clean Ru(0001) surface, surface Ru atom (bonded to 9 Ru, and to O and C of the adsorbate; level with the adsorbate-free surface's top heavy atom; one of 2 alike) beside the adsorbed product of the step Ru(dmbd)(CO)3 → Ru(dmbd)(CO)2* + CO* (dmbd = 2,3-dimethylbutadiene), surface coverage 0.99 nm⁻²
functional: r²SCAN on r²SCAN+rVV10 geometries
remark: the product may have lower forms
Bader charge of Ru (ground state): 0.18 e
Bader charge of Ru (with the core hole, counting its charge): -0.11 e

bare (110) face of RuAl, surface Ru atom (bonded to 6 Al and 4 Ru, and to N of the adsorbate; 0.2 Å above the adsorbate-free surface's top heavy atom) beside intact adsorbed MeNH2, surface coverage 1.00 nm⁻²
functional: r²SCAN on r²SCAN+rVV10 geometries
Bader charge of Ru (ground state): -1.50 e
Bader charge of Ru (with the core hole, counting its charge): -1.37 e